Computed values

We ran WC on a nanosheet of S3Se3Sn2Ti (+1% uniaxial strain along the shortest lattice vector, other dimensions fixed) (remark: doubtful) and found that its vacuum work function is 6.00 eV.

We ran LDA on a nanosheet of GeSb2Se4 (in-plane strain: +1.2%, biaxial) (remark: doubtful) and found that its vacuum work function is 5.91 eV.

When a sheet of TiOCl (on the lattice of VOCl) is calculated with optB86b-vdW, the vacuum work function is 5.34 eV.

When a nanosheet of NbSTe is calculated with PBEsol (remark: doubtful), the vacuum work function is 5.04 eV.